HSE06 predicts that the Mo(Sb) defect in Y6Sb2As3Te (space group P-1) (1 in 6) has a mean density of states in a window of roughly ±0.4 eV centred on E_F of 0.211 states/eV per atom, a spin polarization around the Fermi energy of -3.94 % and a max. atomic spin moment m_s of 1.772 Bohr magnetons.
GGA-PBEsol predicts that the Ag(Pd) defect in MgPd3Au3 (space group P63/m) (1 in 12) has a mean density of states in a window of roughly ±0.4 eV centred on E_F of 0.344 states/eV per atom.
r²SCAN gives the neutral Y(Pt) defect in YPt2Cu (space group P4/mmm) (32-atom cell) a mean density of states in a window of roughly ±0.4 eV centred on E_F of 0.284 states/eV per atom.
r2SCAN+D4 predicts that BaMg6AgAu3 (space group Amm2) has a mean density of states in a window of roughly ±0.4 eV centred on E_F of 0.473 states/eV per atom.
r²SCAN predicts that La3W2N6 (space group I4/mmm) has a mean density of states in a window of roughly ±0.4 eV centred on E_F of 0.347 states/eV per atom.
HSE03 gives the Ag(Pt) defect (9-fold site) in HfPt2NiSi4 (space group Pm) (1 in 8) a mean density of states in a window of roughly ±0.4 eV centred on E_F of 0.291 states/eV per atom.
LDA gives Ti2PdN (space group P63/mmc) a mean density of states in a window of roughly ±0.4 eV centred on E_F of 0.791 states/eV per atom.
PBEsol+SOC gives Sr2Rh2GeSi (space group P4mm) a mean density of states in a window of roughly ±0.4 eV centred on E_F of 0.522 states/eV per atom.
LDA predicts that the In(Si) defect in Zr2Ti2GeSi (space group P4mm) (1 in 4) has a mean density of states in a window of roughly ±0.4 eV centred on E_F of 0.896 states/eV per atom.
TASK gives C substituting for N (site 1 of 5) in Cr2TiW2N5 (space group P3m1) (1 in 20) (remark: doubtful) a mean density of states in a window of roughly ±0.4 eV centred on E_F of 0.447 states/eV per atom, a spin polarization around the Fermi energy of 47.98 %, a net magnetic moment of the simulation cell (spin only) of 10.15 Bohr magnetons and a max. atomic spin moment m_s of 2.651 Bohr magnetons.
rVV10 gives Mo3ReS6Se2 (space group Imm2) a mean density of states in a window of roughly ±0.4 eV centred on E_F of 0.305 states/eV per atom.
HSE06 predicts that the Ga(Co) defect in Ru3CoAl4 (space group P4/mmm) (1 in 4) has a mean density of states in a window of roughly ±0.4 eV centred on E_F of 0.363 states/eV per atom.